Computed values

Crystal	Symmetry	System	Method	Remark	Electron affinity [eV]	measured
monoclinic PdN$_2$O$_6$	P2$_1$/c	ultrathin sheet, 2-layer stack	HISS	-	4.39	-
monoclinic Hf$_2$PtS$_3$Se$_3$	Cm	ultrathin sheet, 2-layer stack	rVV10	doubtful	4.97	-
orthorhombic NiTeO$_4$	Imma	(110) face, 8.5 Å thin film	HSE06 hybrid DFT	not the ground state	5.13	-
hexagonal ordered AgBr$_{0.5}$I$_{0.5}$	P6$_3$mc	ultrathin sheet, 2-layer stack	r2SCAN+D3(BJ)	doubtful	4.67	-
monoclinic ordered In$_{0.75}$Ga$_{0.25}$Se$_{0.75}$S$_{0.25}$	Pm	ultrathin sheet, 2-layer stack	TM	doubtful	4.22	-
tetragonal Cs$_3$Au$_2$Br	P4/mmm	(101) face, 8.0 Å thin film	HSE06 hybrid DFT	-	1.58	-
rutile tin dioxide	-	(101) face, 10.7 Å thin film	SCAN	-	6.36	SnO2 (P42/mnm): electron affinity 4.8 eV
Mo2SSe2Te	-	sheet	r2SCAN+D3(BJ)-ATM	doubtful	3.58	-
Na$_2$Li$_2$PbSb$_2$	-	thin film exposing the (10$\bar{1}$1) face, ~8 Å thick, indexed on the ordered crystal's axes	HSEsol	-	3.22	-
Ga4AlAs5	Imm2	(100) surface, 6.0 Å film	HSE06@PBE	-	4.60	-
monoclinic Cu$_2$HgSiSeTe$_3$	Cm	(010) face, 12.8 Å thin film	DFT (PBEsol)	doubtful: the cells may differ in a second way, such as a distortion that only some of them made, so their differences needn't come from the stated change	4.70	-
monoclinic CoCl$_3$ (cobalt(III) chloride)	C2/m	ultrathin sheet, 2-layer stack	HSE06 hybrid DFT	-	4.83	-
trigonal AlAsSiS	P3m1	ultrathin sheet, 3-layer stack	DFT-LDA	doubtful	5.30	-
ordered In$_{0.5}$Ga$_{0.5}$Te	-	substitutional Zn on the In site in a sheet, 1 of 9 replaced	HISS	doubtful	5.52	-
Ca2ZrO4	Pbam	(010) surface, 9.8 Å film	r2SCAN+D3(BJ)-ATM	-	1.21	-
tetragonal InAs (indium arsenide)	P4$_2$/mnm	(001) face, 8.6 Å thin film	mTASK	-	3.56	InAs (cubic, F-43m): electron affinity 4.9 eV
tetragonal KNa$_2$VO$_4$	I$\bar{4}$2m	(100) face, 5.7 Å thin film	vdW-DF-cx	-	1.83	-
cubic Cs$_3$IrH$_6$	Fm$\bar{3}$m	(110) face, 6.3 Å thin film	r2SCAN meta-GGA	-	0.81	-
Cd5SSe4	I-4m2	(100) surface, 8.5 Å film	r2SCAN+rVV10	-	4.23	-
Bi$_5$Sb$_7$	-	thin film exposing the (010) face, ~13 Å slab cut parallel to {11-20} of the hexagonal parent structure, with As occupying the outermost Sb sites	r2SCAN meta-GGA	-	4.25	-
Rb5H3Cl2	C2/m	(010) surface, 4.3 Å film	r2SCAN meta-GGA	doubtful: the cells may differ in a second way, such as a distortion that only some of them made, so their differences needn't come from the stated change	0.49	-
monoclinic KICl$_2$ (potassium dichloroiodate)	C2/c	(001) face, 13.0 Å thin film	r2SCAN+D3(BJ)-ATM+SOC	-	3.98	-
Cs2Cd2OSe2	C2/m	(010) surface, 10.8 Å film	HISS+SOC	-	2.31	-
InGaBP3	Cm	(010) surface, 5.5 Å film	r2SCAN meta-GGA	-	4.84	-